breaking of the Al-N bond in a cluster model of AlN, AlCl₂(H₂O)-NH₂, on reaction with HBr in the aqueous phase, 3 additional explicit water molecules, 1 M preassociated etchant, incoming ligand binds to the metal first by ωB97M-V/SMD//B3LYP-D4 (remark: this method missed its lab check; includes the metal's uptake of water; the metal may hold too few waters) → electronic energy of the reactant complex relative to the isolated reactants -107.1 kJ/mol, electronic energy of the first saddle point (Al–Br bond formation) measured from the separated reactants -68.3 kJ/mol, electronic energy ΔE of the intact-bond intermediate with a new non-aqua ligand on the metal, measured from the isolated reactants -74.6 kJ/mol, E<sub>elec</sub>(TS2, Al–N breaking and H transfer) − E<sub>elec</sub>(separated reactants) -4.5 kJ/mol, relative electronic energy of the product complex (separated reactants set to zero) -62.9 kJ/mol
single Cl atom inserted into amorphous Ta<sub>4</sub>N, average over simulation cells, without tunneling correction by RPBE + harmonic transition-state theory on rescaled r2SCAN geometries and vibrations (remark: not checked against measurements; a most stable site has a host atom moved to another place, and a lower one may have been missed; for H in metallic glasses such barriers are mostly above the measured ones; a learned potential made the glass; may be off by several orders of magnitude) → common logarithm of the diffusion coefficient D (m² s⁻¹) at 25 °C -52.9, common logarithm of the diffusion coefficient D (m² s⁻¹) at 100 °C -43.7, common logarithm of the diffusion coefficient D (m² s⁻¹) at 400 °C -27.3
aqueous [WO<sub>2</sub>(C<sub>4</sub>H<sub>3</sub>O<sub>5</sub>)(OH)]²⁻ ion, distorted octahedral, singlet, ligand bound by 1 alcohol O and 2 carboxyl O; ligand, in any protonation state: L-malate by B3LYP-D4/C-PCM with no outer waters → harmonic wavenumber of the highest-frequency mode 3780 cm⁻¹
cubic cadmium(II) telluride, K<sub>i</sub> by HSE06 + a hydrogenic model with r2SCAN's band mass (remark: a lower state may be missing; spin-orbit coupling matters here, and is left out; this method missed its lab check) → (+/0) charge transition level above the VBM 1.56 eV, (+/0) charge transition level below the CBM 0.01 eV
the reaction CCCC(CF3)O* → CCCC(CF2)O* + F* on Al/Cu-terminated θ-CuAl2(101) by harmonic transition-state theory on rev-vdW-DF2 (remark: this method missed its lab check on barriers; the surface itself rearranges) → log10 of the forward rate coefficient in s⁻¹ at 200 °C 9.0, log10 of the forward rate coefficient in s⁻¹ at 300 °C 9.6, log10 of the forward rate coefficient in s⁻¹ at 400 °C 10.1, log10 of the backward rate constant in site⁻¹ s⁻¹ at 300 °C and unit coverages -0.8
gaseous MnCp(C2H4)(CO)2, name: dicarbonyl(cyclopentadienyl)(ethylene)manganese by binary-encounter-Bethe (BEB) theory on G0W0 levels//ωB97X-D3(BJ) (remark: not checked against measurements) → Maxwellian-averaged ionization rate coefficient at an electron temperature of 2 eV 1.1e-15 m³/s, Maxwellian-averaged ionization rate coefficient at an electron temperature of 3 eV 6.8e-15 m³/s, Maxwellian-averaged ionization rate coefficient at an electron temperature of 5 eV 3.8e-14 m³/s, Maxwellian-averaged ionization rate coefficient at an electron temperature of 10 eV 1.9e-13 m³/s
bare m-HfO<sub>2</sub>(-111) surface, surface Hf atom (bonded to 6 O, and to O of the adsorbate; 1.3 Å below the adsorbate-free surface's top heavy atom; one of 2 alike) beside intact adsorbed Si(OEt)4, 0.76 nm⁻² coverage by PBEsol ΔSCF on r2SCAN+rVV10 geometries (remark: its lab check passed, but had no case like this; its calibration, in a metal, may not carry over; less sure for a transition metal in a compound) → Hf 4f7/2 core-level binding energy (CLBE, from the surface's pre-adsorption vacuum level, aligned to one measured peak) 21.43 eV
homogeneous gas-phase protolytic reaction between Ni(CH<sub>2</sub>CHCH<sub>2</sub>)<sub>2</sub> and PH<sub>3</sub> producing Ni(CH<sub>2</sub>CHCH<sub>2</sub>)(PH<sub>2</sub>) and CH<sub>3</sub>CHCH<sub>2</sub> by transition-state theory with Eckart tunneling on PBE0-D3(BJ)//ωB97X-D3(BJ) (remark: the same calculation in ωB97M-V missed its lab check on rates) → common logarithm of the high-pressure limiting rate coefficient in cm³ molecule⁻¹ s⁻¹ at 100 °C -24.5, common logarithm of the high-pressure limiting rate coefficient in cm³ molecule⁻¹ s⁻¹ at 200 °C -22.1, common logarithm of the high-pressure limiting rate coefficient in cm³ molecule⁻¹ s⁻¹ at 300 °C -20.5, common logarithm of the high-pressure limiting rate coefficient in cm³ molecule⁻¹ s⁻¹ at 400 °C -19.4
O interstitial near the amorphous HfO<sub>2</sub>/amorphous Al<sub>2</sub>O<sub>3</sub> interface, distance to interface 1 = 5.5 Å, in a-Al<sub>2</sub>O<sub>3</sub>, local coordination 1 Al + 1 O at q = +1, 3 Al at q = -2 by TASK (remark: one site in one model; shallow levels aren't counted) → stable charge state at the VBM of amorphous HfO<sub>2</sub> 1 e, equilibrium charge state at E<sub>F</sub> = E<sub>C</sub> in a-HfO<sub>2</sub> -2 e
amorphous SiO<sub>2</sub> with 1.4 free OH per nm², reaction Si* + 4 Hhfac(g) → Si vacancy holding 4 H + Si(hfac)4(g) at a top Si atom (originally bonded to 4 O), A = 1.45 nm² per surface cell by r2SCAN+rVV10 (remark: this method missed its lab check on which materials etch; a state may be metastable; another Si also takes a fifth neighbour, which the equation doesn't show; one patch of a glass that a learned potential made; the site is in a strained three-membered ring; the surface is metastable, as it has a lower form) → overall reaction energy per removed atom -1.66 eV
bare (0001)-oriented Ru, band of the symmetric C-H stretch of CH3 bonded to three Ru (one mode per cell) at the reacting site after the step SiMe3* → SiMe2* + Me* (earlier: SiMe3(NMe2) dissociates at its bond to NMe2), A<sub>cell</sub> = 1.0 nm² by rev-vdW-DF2 (remark: such values missed their lab check in r2SCAN+rVV10; the product may have lower forms) → harmonic vibrational frequency 2706 cm⁻¹
(100) AgCl surface, reaction Ag(Me2amd)* → Ag vacancy + Ag(Me2amd)(g) (Me2amd = N,N'-dimethylacetamidinate) at a top Ag atom (originally bonded to 4 Cl), A = 1.81 nm² per surface cell by HSE06-D3(BJ)//r2SCAN+rVV10 (remark: not checked against measurements; the whole slab distorted, so it may not be the real surface) → energy required for desorption of the etch product 3.34 eV
Mo3Si [Pm-3n], Bi migration by the vacancy mechanism, on Mo's site, paired with a vacancy of Mo by RPBE on r2SCAN geometries (remark: not checked against measurements; an upper bound; activation energies built on it missed their lab check) → activation energy for migration in the [010] direction 3.46 eV, upper bound on the migration barrier for three-dimensional diffusion 3.48 eV, highest transition-state energy among the impurity hops, referenced to the ground-state impurity–vacancy complex 2.03 eV
Si<sub>0.5</sub>Ge<sub>0.5</sub>(100) with each Si–Ge dimer capped by OH at Si and H at Ge, alternating sides along the row, etch step (*Ge)2(*GeH)Si(OH) + HF(g) + H2O(g) → (*Ge)2SiF(OH) + *GeH2 + H2O(g) (HF breaking the Si-Ge dimer bond, with H2O as the proton's relay), reacting Si: initial d(Si-O) = 1.66 Å, d(Si-Ge) = 2.39, 2.39, 2.46 Å, 2.46 Å bond broken, 1.22 nm² supercell by transition-state theory on HSE06-D3(BJ)//r2SCAN+rVV10 (remark: r2SCAN+rVV10 missed its lab check on barriers; one random arrangement of the alloy) → log10 of the rate constant in s⁻¹ for reaction from the adsorbed state at 25 °C -5.7, log10 of the rate constant in s⁻¹ for reaction from the adsorbed state at 250 °C 1.1, log10 of the rate constant in s⁻¹ for reaction from the adsorbed state at 600 °C 4.7
clean Si(111)-(2×2) with adatoms, reaction Al(CH3)3(g) → Al(CH3)2* + CH3* (dissociative adsorption; Al(CH3)2 goes to the Si rest atom and CH3 to the Si adatom) at an adatom and the nearest rest atom (bare Si and bare Si), lateral cell area of 1.54 nm² by RPBE//r2SCAN+rVV10 (remark: not checked against measurements) → adsorption energy prior to reaction, negative for binding -0.30 eV, reaction energy from separated reactants to product -1.46 eV
α-aluminium oxide, F<sub>O</sub>–F<sub>O</sub> pair, charge -1, spin 1/2, about C1 symmetry, nucleus: F with 3 Al at 1.83 to 2.11 Å and 1 F at 2.06 Å, part of the defect, 3.01 Å from the atom with the most spin by DD-PBE0 on HSE06 geometries (remark: this charge is never the stable one) → isotropic ¹⁹F hyperfine coupling constant -1.57 MHz, anisotropic hf coupling A<sub>aniso</sub> of ¹⁹F (A∥ = A<sub>iso</sub> + 2A_aniso) 0.95 MHz, N↑ − N↓ in the atom's Voronoi cell 0.000 electrons